First-principles data

According to HSE, ordered Mg0.75Hg0.25Te (space group P-43m, cubic) has a calculated band gap of 1.95 eV. At the HSE level, AsSe2 (space group C2, monoclinic) shows a calculated band gap of 1.77 eV. At the r²SCAN level, Al5O3N3 (space group Pmm2, orthorhombic) shows a calculated band gap of 4.16 eV. At the r²SCAN level, Lu2Co3Ru (space group R-3m, rhombohedral) (no spin) shows a calculated band gap of 0.00 eV. At the rev-vdW-DF2 level, Cl (space group Cmce, orthorhombic) shows a calculated band gap of 2.12 eV. According to GW (G0W0@r²SCAN), Cs2CdSnTe4 (space group I-42m, tetragonal) has a calculated band gap of 2.10 eV. According to an optimally tuned hybrid with spin-orbit coupling, CuZn2AlTe4 (space group I-42m, tetragonal) has a calculated band gap of 2.35 eV. At the r²SCAN level, InAsSe (space group Pnma, orthorhombic) shows a calculated band gap of 0.98 eV.